DFT results

compound	case	functional	remark	net Bader charge per unit area on the bottom TaC layer [e/nm²]	net Bader charge per unit area of the upper W [e/nm²]
rock-salt TaC(001) / bcc W(110) junction	from bottom to top, interface supercell of 5:7 surface cells, strain no more than 0.3%, close-packed rows 9° off those of the crystal before	r²SCAN	an idealized interface	-2.1	2.1